Simulation summary

At the ωB97M-V//ωB97X-D3(BJ) level, gaseous SnMe3(GeH3) (name: (germyl)trimethyltin) (remark: not checked against measurements) shows an ionization energy without geometry relaxation of 9.13 eV and an IE_ad of 8.24 eV.
According to r²SCAN-D4//ωB97X-D3(BJ), gaseous AlCl3(NMe3) (name: trichloro(trimethylamine)aluminium) (remark: not checked against measurements) has an ionization energy without geometry relaxation of 9.98 eV, an IP_ad (cation is a complex of weakly interacting fragments) of 9.03 eV, an adiabatic electron affinity for forming the anion as weakly bound fragments of 0.46 eV and a VDE of the anionic complex of weakly interacting fragments of 3.65 eV.
According to r²SCAN-D4//ωB97X-D3(BJ), gaseous Mo(NtBu)(NH2) (name: amido(tert-butylimido)molybdenum) (remark: not checked against measurements) has an ionization energy without geometry relaxation of 7.38 eV, an IE_ad of 6.48 eV, a vertical electron affinity (VEA) of 0.45 eV, an adiabatic EA of 0.52 eV and a vertical detachment energy (VDE) of the anion of 0.51 eV.
According to ωB97M-V//ωB97X-D3(BJ), gaseous SiCl2(NCMe) (name: (acetonitrile)dichlorosilicon) (remark: not checked against measurements) has an ionization energy without geometry relaxation of 8.29 eV, an IE_ad of 7.49 eV, an adiabatic electron affinity for forming the anion as weakly bound fragments of 1.18 eV and a VDE of the anionic complex of weakly interacting fragments of 1.80 eV.
According to r²SCAN-D4//ωB97X-D3(BJ), gaseous VOCl (name: chlorooxovanadium) (remark: not checked against measurements) has an ionization energy without geometry relaxation of 9.01 eV, a vertical electron affinity (VEA) of 1.81 eV, an adiabatic EA of 1.96 eV and a vertical detachment energy (VDE) of the anion of 2.02 eV.
At the ωB97M-V//ωB97X-D3(BJ) level, gaseous Ti(NEtMe)3 (name: tris(ethylmethylamido)titanium) (remark: not checked against measurements) shows an ionization energy without geometry relaxation of 6.00 eV, an AIE (cation rearranges) of 5.42 eV, an adiabatic EA of 0.18 eV and a vertical detachment energy (VDE) of the anion of 0.54 eV.
According to CCSD(T)//ωB97X-D3(BJ), gaseous PCl4 (name: phosphorus tetrachloride) (remark: not checked against measurements) has an ionization energy without geometry relaxation of 8.72 eV, an IE_ad of 6.82 eV, a vertical electron affinity (VEA) of 2.44 eV, an adiabatic EA of 3.71 eV and a vertical detachment energy (VDE) of the anion of 4.57 eV.
According to B2GP-PLYP-D3(BJ)//ωB97X-D3(BJ), gaseous InMe2(NMe3) (name: dimethyl(trimethylamine)indium) (remark: not checked against measurements) has an ionization energy without geometry relaxation of 5.84 eV, an IE_ad of 4.85 eV, a vertical electron affinity (VEA) of 0.26 eV, an adiabatic EA of 0.81 eV and a vertical detachment energy (VDE) of the anion of 1.20 eV.
According to ωB97M-V//ωB97X-D3(BJ), gaseous InH2(NMe3) (name: dihydrido(trimethylamine)indium) (remark: not checked against measurements) has an ionization energy without geometry relaxation of 6.35 eV, an IE_ad of 5.40 eV, a vertical electron affinity (VEA) of 0.29 eV, an adiabatic EA of 0.89 eV and a vertical detachment energy (VDE) of the anion of 1.31 eV.
At the CCSD(T)//ωB97X-D3(BJ) level, gaseous TaH5 (name: tantalum pentahydride) (remark: not checked against measurements) shows an ionization energy without geometry relaxation of 11.06 eV, an AIE (cation rearranges) of 8.51 eV, a vertical electron affinity (VEA) of 1.14 eV, an adiabatic EA of 1.37 eV and a vertical detachment energy (VDE) of the anion of 1.59 eV.
At the B2GP-PLYP-D3(BJ)//ωB97X-D3(BJ) level, gaseous Si(iPr)F3 (name: trifluoro(isopropyl)silane) (remark: not checked against measurements) shows an ionization energy without geometry relaxation of 11.40 eV and an IE_ad of 10.26 eV.
At the PBE0-D3(BJ)//ωB97X-D3(BJ) level, gaseous ZrCl2(NMe2)2 (name: dichlorobis(dimethylamido)zirconium) (remark: not checked against measurements) shows an ionization energy without geometry relaxation of 8.38 eV, an IE_ad of 7.63 eV, an adiabatic EA of 0.54 eV and a vertical detachment energy (VDE) of the anion of 1.13 eV.
According to ωB97M-V//ωB97X-D3(BJ), gaseous AlHI2 (name: hydridodiiodoaluminium) has an ionization energy without geometry relaxation of 9.71 eV and an IE_ad of 9.37 eV.
According to B2GP-PLYP-D3(BJ)//ωB97X-D3(BJ), gaseous SiH2(OMe)2 (name: dimethoxysilane) (remark: not checked against measurements) has an ionization energy without geometry relaxation of 10.65 eV and an IE_ad of 10.01 eV.
According to B2GP-PLYP-D3(BJ)//ωB97X-D3(BJ), gaseous Ru(C6H6) (name: (benzene)ruthenium) (remark: not checked against measurements) has an ionization energy without geometry relaxation of 6.42 eV, an IE_ad of 6.37 eV, a vertical electron affinity (VEA) of 0.43 eV, an adiabatic EA of 0.48 eV and a vertical detachment energy (VDE) of the anion of 0.44 eV.
At the CCSD(T)//ωB97X-D3(BJ) level, gaseous In(acac) (name: (acetylacetonato)indium) (remark: not checked against measurements) shows an ionization energy without geometry relaxation of 8.51 eV and an IE_ad of 7.89 eV.
At the PBE0-D3(BJ)//ωB97X-D3(BJ) level, gaseous WCl5(NH2) (name: amidopentachlorotungsten) (remark: not checked against measurements) shows an ionization energy without geometry relaxation of 10.06 eV, an IE_ad of 9.30 eV, a vertical electron affinity (VEA) of 3.45 eV, an adiabatic EA of 3.70 eV and a vertical detachment energy (VDE) of the anion of 3.88 eV.
At the PBE0-D3(BJ)//ωB97X-D3(BJ) level, gaseous NbO(OH)2 (name: dihydroxooxoniobium) (remark: not checked against measurements) shows an ionization energy without geometry relaxation of 7.99 eV, an IE_ad of 7.62 eV, a vertical electron affinity (VEA) of 0.68 eV, an adiabatic EA of 0.83 eV and a vertical detachment energy (VDE) of the anion of 0.92 eV.
According to ωB97M-V//ωB97X-D3(BJ), gaseous Zn(OEt) (name: ethoxozinc) (remark: not checked against measurements) has an ionization energy without geometry relaxation of 8.33 eV, a vertical electron affinity (VEA) of 1.46 eV, an adiabatic EA of 1.72 eV and a vertical detachment energy (VDE) of the anion of 1.94 eV.
At the PBE0-D3(BJ)//ωB97X-D3(BJ) level, gaseous SiH(SiH3)2 (name: hydridobis(silyl)silicon) (remark: not checked against measurements) shows an ionization energy without geometry relaxation of 8.05 eV, a vertical electron affinity (VEA) of 1.36 eV, an adiabatic EA of 2.09 eV and a vertical detachment energy (VDE) of the anion of 2.81 eV.
At the ωB97M-V//ωB97X-D3(BJ) level, gaseous HfFCl3 (name: trichlorofluorohafnium) (remark: not checked against measurements) shows an ionization energy without geometry relaxation of 12.07 eV, an IE_ad of 11.50 eV, a vertical electron affinity (VEA) of 0.28 eV, an adiabatic EA of 1.01 eV and a vertical detachment energy (VDE) of the anion of 2.35 eV.
At the PBE0-D3(BJ)//ωB97X-D3(BJ) level, gaseous GeMe2(NH2)2 (name: diaminodimethylgermane) (remark: not checked against measurements) shows an ionization energy without geometry relaxation of 8.56 eV and an IE_ad of 7.97 eV.
According to ωB97M-V//ωB97X-D3(BJ), gaseous CF2CFCF2 (name: pentafluoroallyl radical) (remark: not checked against measurements) has an ionization energy without geometry relaxation of 8.04 eV, a vertical electron affinity (VEA) of 0.15 eV and a vertical detachment energy (VDE) of the anion of 2.42 eV.
According to ωB97M-V//ωB97X-D3(BJ), gaseous ICl3 (name: iodine trichloride) (remark: not checked against measurements) has an ionization energy without geometry relaxation of 10.45 eV, an AIE (cation rearranges) of 9.43 eV, a vertical electron affinity (VEA) of 2.49 eV, an adiabatic EA of 3.74 eV and a vertical detachment energy (VDE) of the anion of 4.66 eV.
At the ωB97M-V//ωB97X-D3(BJ) level, gaseous InMe(OH) (name: hydroxo(methyl)indium) (remark: not checked against measurements) shows an ionization energy without geometry relaxation of 7.63 eV, an IE_ad of 6.65 eV, a vertical electron affinity (VEA) of 1.28 eV, an adiabatic EA of 1.65 eV and a vertical detachment energy (VDE) of the anion of 1.99 eV.
At the ωB97M-V//ωB97X-D3(BJ) level, gaseous SH(OMe) (name: hydrido(methoxo)sulfur) (remark: not checked against measurements) shows an ionization energy without geometry relaxation of 9.58 eV, an IE_ad of 8.82 eV and an adiabatic EA of 0.21 eV.
According to B2GP-PLYP-D3(BJ)//ωB97X-D3(BJ), gaseous Rh(hfac)(cod) (name: (1,5-cyclooctadiene)(hexafluoroacetylacetonato)rhodium) (remark: not checked against measurements) has an ionization energy without geometry relaxation of 8.01 eV, an IE_ad of 7.85 eV, a vertical electron affinity (VEA) of 0.90 eV, an adiabatic EA of 1.40 eV and a vertical detachment energy (VDE) of the anion of 1.66 eV.
According to CCSD(T)//ωB97X-D3(BJ), gaseous W(NH2) (name: amidotungsten) (remark: not checked against measurements; a ground state's spin is unsure) has an ionization energy without geometry relaxation of 6.90 eV, an IE_ad of 6.90 eV, a vertical electron affinity (VEA) of 0.46 eV and an adiabatic EA of 0.59 eV.
At the CCSD(T)//ωB97X-D3(BJ) level, gaseous SeHCl (name: chlorohydridoselenium) (remark: not checked against measurements) shows an ionization energy without geometry relaxation of 9.56 eV, an IE_ad of 9.50 eV, a vertical electron affinity (VEA) of 0.32 eV and a vertical detachment energy (VDE) of the anion of 2.87 eV.
According to CCSD(T)//ωB97X-D3(BJ), gaseous Ga(acac) (name: (acetylacetonato)gallium) (remark: not checked against measurements) has an ionization energy without geometry relaxation of 8.67 eV, an IE_ad of 7.95 eV, an adiabatic EA of 0.30 eV and a vertical detachment energy (VDE) of the anion of 0.58 eV.
According to B2GP-PLYP-D3(BJ)//ωB97X-D3(BJ), gaseous PH (name: phosphorus monohydride) (remark: not checked against measurements) has an ionization energy without geometry relaxation of 10.06 eV, an IE_ad of 10.06 eV, a vertical electron affinity (VEA) of 0.89 eV, an adiabatic EA of 0.90 eV and a vertical detachment energy (VDE) of the anion of 0.90 eV.
According to ωB97M-V//ωB97X-D3(BJ), gaseous MnMe (name: methylmanganese) (remark: a ground state's spin is unsure) has an ionization energy without geometry relaxation of 6.67 eV.